Calculated properties

Calculations on a Si dangling bond (backed by three Si, a centre of the Pb family) with added OH near the interface of SiO₂ on Si₀.₇₅Ge₀.₂₅(110) with the in-plane lattice parameter of the Si₀.₇₅Ge₀.₂₅ fixed to that of Si (1.0 Å into the Si0.75Ge0.25 from interface 1) with HISS (remark: one site in one model; shallow levels aren't counted; a lower structure may be missing; its depth differs with its charge) yield a stable charge across the gap of Si0.75Ge0.25 of 0.00 e.